| Formula | System | Functional | Remark | Result |
|---|---|---|---|---|
| clean W(110) | reaction [C3H2N2]H* + Hf(NMe2)4 → [C3H2N2]Hf(NMe2)3* + HNMe2 (Hf(NMe2)4 = tetrakis(dimethylamido)hafnium) at a full inhibitor layer of imidazole (bound by imidazole → C3H3N2* + ½ H2; 6.1 per nm²), less one molecule per cell,, cell footprint 1.48 nm² | optB88-vdW//r2SCAN+rVV10 | not checked against measurements | transition-state energy referenced to the reactants at infinite separation 0.11 eV; activation barrier relative to the adsorbed state 1.39 eV; reaction energy from the separated reactants to the adsorbed products -0.25 eV; overall reaction energy, separated reactants to separated products -0.31 eV |
| clean Ru(0001) | reaction CoCp(CO)2 → C7H4CoO2* + H* (by C-H scission; CoCp(CO)2 = dicarbonyl(cyclopentadienyl)cobalt) at a full inhibitor layer of acetic acid (bound by AcOH → C2H3O2* + ½ H2; 7.6 per nm²), cell footprint 1.57 nm², gas pressure set to 10 Pa | transition-state theory on rev-vdW-DF2//r2SCAN+rVV10 | not checked against measurements; a structure isn't fully relaxed; a surface atom is drawn up, over an unknown barrier; from a constrained structure, not a true saddle; the final products' energy is unknown; the inhibitors move aside, over an unknown barrier; with estimated vibrations | log10(net TOF / s⁻¹) at 150 °C, without competing reactions -73.7; log10(net TOF / s⁻¹) at 250 °C, without competing reactions -59.9; log10(net TOF / s⁻¹) at 350 °C, without competing reactions -50.5 |
| disordered RuO2 layer on Ru(0001), with 3.8 OH per nm² (a model of ruthenium's native oxide) | reaction Hf(NEtMe)4 → C12H31HfN4* + H* (by C-H scission; Hf(NEtMe)4 = tetrakis(ethylmethylamido)hafnium), 1.57 nm² cell | r2SCAN+rVV10 | not checked against measurements; one patch of a glass that a learned potential made | reaction energy from the separated reactants to the adsorbed products -3.07 eV |
| clean Cu(111) | reaction [C8H18O3P]* + Ru(tmm)(CO)3 → [C8H18O3P]Ru(tmm)(CO)2* + CO (Ru(tmm)(CO)3 = tricarbonyl(trimethylenemethane)ruthenium) at a full inhibitor layer of octylphosphonic acid (bound by OctPO3H2 → PC8H18O3* + ½ H2; 5.4 per nm²), cell footprint 1.48 nm², gas pressure set to 10 Pa | transition-state theory on r2SCAN+rVV10 | not checked against measurements; an inhibitor lifts off the surface, over an unknown barrier; from a constrained structure, not a true saddle; the final products' energy is unknown; with estimated vibrations | log10(net TOF / s⁻¹) at 150 °C, without competing reactions -74.4; log10(net TOF / s⁻¹) at 250 °C, without competing reactions -60.4; log10(net TOF / s⁻¹) at 350 °C, without competing reactions -50.8 |
| amorphous Si3N4 with 4.3 NH2 and 4.3 NH per nm², carrying the product of N-H* + Ru(dmpd)2 → N-Ru(dmpd)* + Hdmpd | reaction Ru(dmpd)* + H2 → RuH* + Hdmpd, 1.16 nm² cell | r2SCAN+rVV10 | its edge-sharing tetrahedra may be unusually reactive; one patch of a glass that a learned potential made; the precursor's own reaction is doubtful; the slab has a lower form | final-state (FS) bond length of the new Ru–H bond 1.62 Å |
| bare TiN(100) slab | H2 adsorbed on a full inhibitor layer of benzotriazole (bound by benzotriazole → C6H4N3* + ½ H2; 5.0 per nm²), cell footprint 1.78 nm² | RPBE//r2SCAN+rVV10 | r2SCAN+rVV10 missed its lab check on layers' densities and losses | molecular ΔE_ads (negative for binding) 0.24 eV |
| amorphous HfO₂ with 6.7 OH per 100 Å² of surface | reaction HfCl4 → HfCl3* + Cl* at a full inhibitor layer of methanethiol (bound by MeSH + OH* → CH3S* + H2O; 3.3 per nm²), less one molecule per cell,, cell footprint 1.19 nm² | ωB97M-V//r2SCAN+rVV10 | not checked against measurements; one patch of a glass that a learned potential made | transition-state energy referenced to the reactants at infinite separation -1.18 eV; TS energy on the inhibited surface relative to that on the uninhibited surface, each at its best site 1.36 eV; reaction energy from the separated reactants to the adsorbed products -1.86 eV |
| Mo native oxide, modeled as a-MoO₃ with 4.1 OH/nm² | reaction Ru(EtCp)2 → C14H17Ru* + H* (by C-H scission, and then H2O leaves to the gas; Ru(EtCp)2 = bis(ethylcyclopentadienyl)ruthenium) at a full inhibitor layer of (dimethylamino)trimethylsilane (bound by SiMe3(NMe2) + H* → SiC3H9* + C2H7N; 2.7 per nm²), cell footprint 1.46 nm², gas pressure set to 10 Pa | transition-state theory on r2SCAN+rVV10 | not checked against measurements; from a constrained structure, not a true saddle; one patch of a glass that a learned potential made; with estimated vibrations | log10(net TOF / s⁻¹) at 150 °C, without competing reactions -12.4; log10(net TOF / s⁻¹) at 250 °C, without competing reactions -10.2; log10(net TOF / s⁻¹) at 350 °C, without competing reactions -8.7 |